Computed values

cadmium germanium arsenide (CdGeAs2) in #38
functional: DFT-PBE
average volume per atom: 26.9 Å3/atom

ordered In0.5Ga0.5P in #156, pressurized to 6 GPa
functional: MACE-MPA-0 (machine-learned potential)
average volume per atom: 22.1 Å3/atom